According to r2SCAN+rVV10, recoil-free γ-ray resonance absorption by tin-119 in RbSnP$_{2}$S$_{7}$ in C2 has a Sn IS vs. CaSnO$_{3}$ or SnO$_{2}$ of 2.72 mm/s, a Sn quadrupole splitting of 0.27 mm/s, a Sn-site V$_{zz}$ of -3.19 ×10²¹ V/m² and an EFG asymmetry (Sn) of 0.44. According to r2SCAN+rVV10, the 119Sn Mössbauer spectrum of KSn2P2 in R-3m has a Sn IS vs. CaSnO$_{3}$ or SnO$_{2}$ of 2.18 mm/s, a Sn quadrupole splitting of 0.46 mm/s, a Sn-site V$_{zz}$ of -5.53 ×10²¹ V/m² and an EFG asymmetry (Sn) of 0.00.